DFT results

Within hybrid DFT (HSE06), a neutral Zr-on-Hf antisite in Hf2ZrTiO8 (I-42m) (24-atom cell) is found to have a computed maximum bandgap in the neighbourhood of the Fermi energy of 5.078 eV and a computed occupied-unoccupied gap of 5.078 eV.